First-principles data

formula & symmetry & system & method & result \\
\hline
magnesium gallium sulfide (Mg$_3$Ga$_2$S$_6$) & R$\bar{3}$m & - & DFT-r2SCAN & bulk modulus B$_0$ 36 GPa \\
Li3TiIn4 & P4/mmm & (110) surface & DFT-r2SCAN & electron work function 3.9 eV \\